Simulation summary

crystal; symmetry; theory; remark; B/G ratio; longitudinal wave speed cL [km/s]; S-wave velocity VS [km/s]; mean sound velocity vm [km/s]; T_Debye [K]; minimum lattice thermal conductivity κ_min [W m-1 K-1]
Ta4CrSi3; I4/mcm; r²SCAN; metallic, and in good metals electrons carry most of the heat; 1.74; 5.55; 3.17; 3.52; 424; 1.1